formula	symmetry	system	theory	remark	result	experiment
InGa4AlP6 (indium gallium aluminum phosphide)	Pmm2	uniaxial strain ε = +1% along [001]	PBEsol	doubtful	effective mass of electrons 0.40 m_e	-
BaHgIn intermetallic	C2/m	lattice parameters set to BaZnIn values	r2SCAN	-	N(E) within ~0.2 eV of EF 0.623 states/eV per atom	-
Ce2O2Cl5	Cmmm	-	SevenNet-0 (machine-learned potential)	-	volume 28.9 A^3/atom	-
C2H6Zn	P21/c	-	HSE06	doubtful: it includes the strain energy of another functional's geometry	E_form -0.08 eV per atom	-
SiO2 (silica)	Ama2	under 16 GPa	HSE06+BSE	-	lowest direct exciton binding energy 1.056 eV; 589 nm refractive index with excitonic contributions included 1.651	SiO2 (quartz, P3121) at ambient pressure: refractive index = 1.553 (at 589.3 nm, 293 K); SiO2 (α-quartz, P3121) at ambient pressure: exciton binding energy = 0.6 eV (single crystal, approximate, absorption edge minus first exciton peak)
Cd5Hg3Se6Te2	R3m	+0.75% uniaxial strain along [1-100]	PBEsol	-	volume 29.9 A^3/atom	-
CrF6 (chromium hexafluoride)	R-3	-	r2SCAN+rVV10	doubtful: two programs disagree under rev-vdW-DF2	volume 11.7 A^3/atom	-
La2NiO4 (lanthanum nickel oxide)	I4/mmm	uniaxial strain ε = +4.5% along [001]	r2SCAN	not the ground state	cell parameter a 3.829 Å; lattice constant c 13.05 Å; mass per unit volume 6.952 g/cc; average distance from each atom to its closest neighbor 2.176 Å; shortest Ni–neighbor distance in the first coordination shell 1.915 Å; longest center-to-vertex distance in the Ni coordination polyhedron 1.915 Å	unstrained La2NiO4 (Fmmm): density = 7.02 g/cm³ (powder, 298 K, from literature cell parameters, X-ray density); unstrained La2NiO4 (K2NiF4 type, I4/mmm): a = 3.862, c = 12.667 Å